## Si6VW2 (space group #69)
SevenNet-0 (machine-learned potential) results
volume: 13.4 Å³ per atom